Computed values

Compound, Space group, Case, Functional, Result
VMoIrRh, "Pmmm, no. 47", -, r2SCAN+SOC, heat of formation -0.36 eV per atom
infinite-layer SrCuO2, P4/mmm, +2.4% uniaxial strain along [110], MACE-MPA-0 (machine-learned potential), atomic volume 13.8 Å^3/atom
Al3As2P, "Imm2, no. 44", -, N12, "hole conductivity effective mass (directional harmonic mean) 0.323 m₀; polycrystalline shear modulus in the Voigt-Reuss-Hill approximation 45.39 GPa; Young's modulus (Voigt–Reuss–Hill average) 114.8 GPa; Voigt-Reuss-Hill Poisson ratio ν_VRH 0.264; hardness (Vickers, empirical estimate) 6.854 GPa"
KRbLaBiSe4, P2/m, -, PET-MAD-S 1.6 (machine-learned potential), heat of formation -1.50 eV per atom